compound & space group & method & result \\
\hline
LaScAgAl & F-43m & r2SCAN meta-GGA & volume 24.2 A^3/atom \\
intermetallic Sc6Fe2Bi & Immm & r2SCAN meta-GGA & volume magnetization μ0M 0.080 T; spin polarization at the Fermi level -16 % \\
rubidium protactinium uranium selenide Rb2PaU2Se6 & C2/m & r2SCAN+rVV10 & dNN(Pa–Se) 2.88 Å; dNN(U–Se) 2.94 Å; dNN(Rb–Se) 3.44 Å \\
NiBi2GeO6 & R3 & r2SCAN+U & dNN(Ge–O) 1.87 Å; dNN(Ni–O) 2.02 Å; dNN(Bi–O) 2.29 Å \\